{"compound": "SrLa5Sn3", "space_group": "P63/mcm", "method": "r²SCAN", "occupation n_5p per Sn atom": 3.1, "occupied Sn 5p band center relative to the Fermi level [eV]": -1.89}
{"compound": "TiNi9Ge2", "space_group": "P4/mmm", "method": "r²SCAN", "occupation n_3d per Ti atom": 2.9, "occupied Ti 3d band center relative to the Fermi level [eV]": -2.77, "occupation n_3d per Ni atom": 8.9, "occupied Ni 3d band center relative to the Fermi level [eV]": -2.02, "occupation n_4s per Ge atom": 1.5, "occupied Ge 4s band center relative to the Fermi level [eV]": -9.85}
{"compound": "PbAuGd", "space_group": "F-43m, No. 216", "method": "r²SCAN", "occupation n_5d per Gd atom": 2.1, "occupied Gd 5d band center relative to the Fermi level [eV]": -2.75, "occupation n_4f per Gd atom": 7.1, "occupied Gd 4f band center relative to the Fermi level [eV]": -6.00, "occupation n_5d per Au atom": 9.5, "occupied Au 5d band center relative to the Fermi level [eV]": -5.36}
{"compound": "AlPdNiMn", "space_group": "I-4m2, No. 119", "method": "r²SCAN", "occupation n_3d per Mn atom": 5.6, "occupied Mn 3d band center relative to the Fermi level [eV]": -3.12, "occupation n_3d per Ni atom": 8.9, "occupied Ni 3d band center relative to the Fermi level [eV]": -2.24, "occupation n_4d per Pd atom": 9.3, "occupied Pd 4d band center relative to the Fermi level [eV]": -4.23}
{"compound": "In3PtIr2Mg3", "space_group": "P-62m, No. 189", "method": "r²SCAN", "occupation n_5d per Ir atom": 8.3, "occupied Ir 5d band center relative to the Fermi level [eV]": -2.38, "occupation n_5d per Pt atom": 9.3, "occupied Pt 5d band center relative to the Fermi level [eV]": -3.47, "occupation n_5s per In atom": 1.3, "occupied In 5s band center relative to the Fermi level [eV]": -6.26}
{"compound": "La2SrO4", "space_group": "Fd-3m, No. 227", "method": "r²SCAN", "occupation n_5d per La atom": 1.2, "centre of gravity of the occupied La 5d states with respect to the top of the valence band [eV]": -1.38, "occupation n_4f per La atom": 0.2, "centre of gravity of the occupied La 4f states with respect to the top of the valence band [eV]": -0.56, "occupation n_2p per O atom": 4.9, "centre of gravity of the occupied O 2p states with respect to the top of the valence band [eV]": -0.91}
{"compound": "BaTeSe", "space_group": "C2, No. 5", "method": "r2SCAN+rVV10", "occupation n_4p per Se atom": 4.9, "centre of gravity of the occupied Se 4p states with respect to the top of the valence band [eV]": -1.98}
{"compound": "CoNd2BaO5", "space_group": "Immm, No. 71", "method": "r2SCAN+U", "occupation n_2p per O atom": 5.0, "centre of gravity of the occupied O 2p states with respect to the top of the valence band [eV]": -2.56}
{"compound": "PuCuTlS3", "space_group": "Cmcm, No. 63", "method": "r²SCAN", "occupation n_5f per Pu atom": 5.1, "centre of gravity of the occupied Pu 5f states with respect to the top of the valence band [eV]": -1.38, "occupation n_3p per S atom": 4.5, "centre of gravity of the occupied S 3p states with respect to the top of the valence band [eV]": -2.79}
{"compound": "SnHgSe", "space_group": "R3m, No. 160", "method": "r2SCAN+rVV10", "occupation n_5d per Hg atom": 10, "centre of gravity of the occupied Hg 5d states with respect to the top of the valence band [eV]": -5.06, "occupation n_5s per Sn atom": 1.8, "centre of gravity of the occupied Sn 5s states with respect to the top of the valence band [eV]": -5.60, "occupation n_5p per Sn atom": 2.0, "occupation n_4p per Se atom": 4.4}
{"compound": "BaVBF10", "space_group": "Pnma, No. 62", "method": "r²SCAN", "occupation n_5p per Ba atom": 6.0, "centre of gravity of the occupied Ba 5p states with respect to the top of the valence band [eV]": -8.17, "occupation n_3d per V atom": 2.6, "centre of gravity of the occupied V 3d states with respect to the top of the valence band [eV]": -3.44, "occupation n_2p per B atom": 0.8, "centre of gravity of the occupied B 2p states with respect to the top of the valence band [eV]": -3.98}
{"compound": "SrNi4Ge6", "space_group": "I-42m", "method": "r²SCAN", "occupation n_3d per Ni atom": 8.9, "occupied Ni 3d band center relative to the Fermi level [eV]": -2.58, "occupation n_4s per Ge atom": 1.5, "occupied Ge 4s band center relative to the Fermi level [eV]": -8.91, "occupation n_4p per Ge atom": 2.9, "occupied Ge 4p band center relative to the Fermi level [eV]": -3.75}
{"compound": "C6H13InO3", "space_group": "P1, No. 1", "method": "r2SCAN+rVV10", "occupation n_5s per In atom": 0.9, "centre of gravity of the occupied In 5s states with respect to the top of the valence band [eV]": -3.99, "occupation n_5p per In atom": 1.0, "centre of gravity of the occupied In 5p states with respect to the top of the valence band [eV]": -3.16, "occupation n_1s per H atom": 0.7, "centre of gravity of the occupied H 1s states with respect to the top of the valence band [eV]": -5.42}
{"compound": "Sc8C3NS4", "space_group": "R-3m, No. 166", "method": "r²SCAN", "occupation n_3p per S atom": 4.8, "occupied S 3p band center relative to the Fermi level [eV]": -4.62}
{"compound": "Al7Y6", "space_group": "R-3m, No. 166", "method": "r²SCAN", "occupation n_4d per Y atom": 2.1, "occupied Y 4d band center relative to the Fermi level [eV]": -1.48, "occupation n_3p per Al atom": 2.3, "occupied Al 3p band center relative to the Fermi level [eV]": -2.80}
{"compound": "NiAuIn2", "space_group": "Imm2", "method": "r²SCAN", "occupation n_5p per In atom": 2.2, "occupied In 5p band center relative to the Fermi level [eV]": -3.80}
{"compound": "K2NaZn2H5C4O14", "space_group": "P21/c, No. 14", "method": "r2SCAN+rVV10", "occupation n_3p per K atom": 6.0, "centre of gravity of the occupied K 3p states with respect to the top of the valence band [eV]": -11.37, "occupation n_3d per Zn atom": 10, "centre of gravity of the occupied Zn 3d states with respect to the top of the valence band [eV]": -4.21, "occupation n_1s per H atom": 0.4, "centre of gravity of the occupied H 1s states with respect to the top of the valence band [eV]": -7.50}
{"compound": "V2Fe5SiB2", "space_group": "P4/mbm", "method": "r²SCAN", "occupation n_2p per B atom": 2.7, "occupied B 2p band center relative to the Fermi level [eV]": -4.60}
{"compound": "Ga4AuCu3La2", "space_group": "P-4m2, No. 115", "method": "r²SCAN", "occupation n_5d per Au atom": 9.5, "occupied Au 5d band center relative to the Fermi level [eV]": -5.09, "occupation n_4s per Ga atom": 1.2, "occupied Ga 4s band center relative to the Fermi level [eV]": -6.32, "occupation n_4p per Ga atom": 2.4, "occupied Ga 4p band center relative to the Fermi level [eV]": -2.53}
{"compound": "Li4Cr3Sn2V3O16", "space_group": "P1", "method": "r2SCAN+U", "occupation n_3d per V atom": 3.0, "centre of gravity of the occupied V 3d states with respect to the top of the valence band [eV]": -3.35, "occupation n_2p per O atom": 5.0, "centre of gravity of the occupied O 2p states with respect to the top of the valence band [eV]": -4.05}
{"compound": "Cu2Pd6Fe", "space_group": "C2/m, No. 12", "method": "r²SCAN", "occupation n_3d per Fe atom": 6.3, "occupied Fe 3d band center relative to the Fermi level [eV]": -4.13, "occupation n_4d per Pd atom": 9.4, "occupied Pd 4d band center relative to the Fermi level [eV]": -2.81, "occupation n_3d per Cu atom": 9.8, "occupied Cu 3d band center relative to the Fermi level [eV]": -2.24}
{"compound": "Ca2CrO4", "space_group": "Pna21", "method": "r2SCAN+U", "occupation n_3d per Cr atom": 4.0, "centre of gravity of the occupied Cr 3d states with respect to the top of the valence band [eV]": -3.68, "occupation n_2p per O atom": 5.1, "centre of gravity of the occupied O 2p states with respect to the top of the valence band [eV]": -3.52}
{"compound": "LaBePuN3", "space_group": "P-1", "method": "r²SCAN", "occupation n_5d per La atom": 1.3, "centre of gravity of the occupied La 5d states with respect to the top of the valence band [eV]": -2.95, "occupation n_4f per La atom": 0.2, "centre of gravity of the occupied La 4f states with respect to the top of the valence band [eV]": -2.19, "occupation n_6d per Pu atom": 1.6, "centre of gravity of the occupied Pu 6d states with respect to the top of the valence band [eV]": -3.08}
{"compound": "CdBa2S2I2", "space_group": "I4/mmm, No. 139", "method": "r2SCAN+rVV10", "occupation n_5p per Ba atom": 6.0, "centre of gravity of the occupied Ba 5p states with respect to the top of the valence band [eV]": -13.76, "occupation n_4d per Cd atom": 10, "centre of gravity of the occupied Cd 4d states with respect to the top of the valence band [eV]": -8.93, "occupation n_3p per S atom": 5.4, "centre of gravity of the occupied S 3p states with respect to the top of the valence band [eV]": -2.69}
{"compound": "NO2RuF6", "space_group": "Cmmm, No. 65", "method": "r2SCAN+rVV10", "occupation n_2p per F atom": 5.5, "centre of gravity of the occupied F 2p states with respect to the top of the valence band [eV]": -2.86}
{"compound": "RbMo3Te3", "space_group": "P63/m", "method": "r2SCAN+rVV10", "occupation n_4p per Rb atom": 6.0, "occupied Rb 4p band center relative to the Fermi level [eV]": -12.34, "occupation n_4d per Mo atom": 5.2, "occupied Mo 4d band center relative to the Fermi level [eV]": -3.17, "occupation n_5s per Te atom": 1.8, "occupied Te 5s band center relative to the Fermi level [eV]": -12.04}
{"compound": "InRhLa", "space_group": "C2/m, No. 12", "method": "r²SCAN", "occupation n_5s per In atom": 1.1, "occupied In 5s band center relative to the Fermi level [eV]": -5.75, "occupation n_5p per In atom": 2.1, "occupied In 5p band center relative to the Fermi level [eV]": -2.06}
{"compound": "Cs3FeO4", "space_group": "Imm2", "method": "r2SCAN+U", "occupation n_5p per Cs atom": 5.9, "centre of gravity of the occupied Cs 5p states with respect to the top of the valence band [eV]": -8.31, "occupation n_3d per Fe atom": 5.7, "centre of gravity of the occupied Fe 3d states with respect to the top of the valence band [eV]": -5.11, "occupation n_2p per O atom": 5.0, "centre of gravity of the occupied O 2p states with respect to the top of the valence band [eV]": -2.52}
{"compound": "ZnSbO2Cl", "space_group": "P21/m", "method": "r2SCAN+rVV10", "occupation n_3d per Zn atom": 10, "centre of gravity of the occupied Zn 3d states with respect to the top of the valence band [eV]": -5.48, "occupation n_5s per Sb atom": 1.6, "centre of gravity of the occupied Sb 5s states with respect to the top of the valence band [eV]": -6.36, "occupation n_5p per Sb atom": 1.5, "centre of gravity of the occupied Sb 5p states with respect to the top of the valence band [eV]": -3.95}
{"compound": "Ca3Cr3(AsO4)4", "space_group": "P21/c", "method": "r2SCAN+U", "occupation n_3d per Cr atom": 4.4, "centre of gravity of the occupied Cr 3d states with respect to the top of the valence band [eV]": -1.67, "occupation n_4s per As atom": 0.5, "centre of gravity of the occupied As 4s states with respect to the top of the valence band [eV]": -10.54, "occupation n_4p per As atom": 1.2, "centre of gravity of the occupied As 4p states with respect to the top of the valence band [eV]": -6.97}
{"compound": "C14H8CuN6O2", "space_group": "P-1, No. 2", "method": "r2SCAN+rVV10", "occupation n_2p per N atom": 3.2, "centre of gravity of the occupied N 2p states with respect to the top of the valence band [eV]": -5.32, "occupation n_1s per H atom": 0.6, "centre of gravity of the occupied H 1s states with respect to the top of the valence band [eV]": -6.63}
{"compound": "AgZr2Sc3", "space_group": "P4/mmm, No. 123", "method": "r²SCAN", "occupation n_3d per Sc atom": 1.8, "occupied Sc 3d band center relative to the Fermi level [eV]": -1.07, "occupation n_4d per Zr atom": 3.3, "occupied Zr 4d band center relative to the Fermi level [eV]": -1.05, "occupation n_4d per Ag atom": 9.8, "occupied Ag 4d band center relative to the Fermi level [eV]": -5.20}